Calculated properties

According to r²SCAN+rVV10, CaAgAuGeS₄ [C2, #5] (remark: doubtful: it includes the strain energy of another functional's geometry) has an energy of mixing from CaAg2GeS4 and CaAu2GeS4 in the I222 structure of 6.495 meV/atom.